Calculations on monoclinic Y2Si2O7 (P2_1/m) with LDA (remark: doubtful: it includes the strain energy of another functional's geometry) yield a formation energy of -3.63 eV per atom.
Calculations on ScInAl2O6 (R32) (R32 order with 0% unlike pairs) with MACE-MPA-0 (machine-learned potential) yield a formation energy of -2.85 eV per atom.
Calculations on LiCa3VO6 (R-3c) with r²SCAN yield a largest spin moment on one atom of 0.000 μB.
Calculations on orthorhombic BC2N (P222_1) with SevenNet-0 (machine-learned potential) yield a formation energy of -0.19 eV per atom.
With r²SCAN, we obtain for β1-K2ThF6 a lattice constant a of 6.561 Å, a lattice constant c of 3.818 Å, a density of 4.949 g/cm³ and a mean distance to the nearest neighbour of 2.406 Å. Experimentally, it has a = 6.565, c = 3.815 Å (β1, hexagonal) and a density of 4910 kg/m³ (hexagonal).
With LDA, we obtain for trigonal As3Se2S (P-3m1) (at p = 15 GPa) a volume of 17.5 Å³ per atom.
Calculations on rhombohedral LaLuScAlO6 (R3) with LDA (remark: doubtful: it includes the strain energy of another functional's geometry) yield a formation energy of -3.58 eV per atom.
With PBEsol, we obtain for rhombohedral FePd (R-3m) (moments aligned ferromagnetically) a lattice constant a of 2.670 Å, a lattice constant c of 12.87 Å, a density of 10.18 g/cm³ and a mean distance to the nearest neighbour of 2.641 Å.
With PBEsol, we obtain for Sr2SnTiO6 (I4/m) a volume of 12.5 Å³ per atom.
Calculations on tetragonal GePbCSn (P-4m2) with PET-OMat-S (machine-learned potential) yield a formation energy of 0.77 eV per atom.
Calculations on monoclinic Ge4N4OS (Cm) (ε_biax = -3% in the (001) plane) with HSE06@PBE yield a calculated band gap of 4.26 eV.
With PBE0@PBE, we obtain for SnGeSi2O8 (P3) a calculated smallest direct gap of 6.189 eV.
Calculations on cubic Ca3In (Fm-3m) (ε_biax = +0.75% in the (111) plane) with CHGNet 0.3.0 (machine-learned potential) (remark: without LO-TO splitting) yield a highest zone-center phonon of 160 cm⁻¹.
Calculations on hexagonal Sc2TaBiN4 (P-6m2) (-3% [1-100] uniaxial strain) with PBE yield a lattice constant a of 3.125 Å, a lattice constant c of 11.30 Å, a density of 9.130 g/cm³, a mean distance to the nearest neighbour of 2.225 Å, a shortest distance from Ta to its first shell of neighbours of 2.198 Å and a longest distance from Ta to its first shell of neighbours of 2.257 Å.
Calculations on monoclinic ordered Ta0.5Nb0.5P (Cm) (at p = 12 GPa) with PBE yield a longest distance from Nb to its first shell of neighbours of 2.500 Å and a change in volume of -5.330 %.
Calculations on alpha-PbO (P4/nmm) with r²SCAN yield a hole mass (harmonic mean over directions) of 2.749 m_e.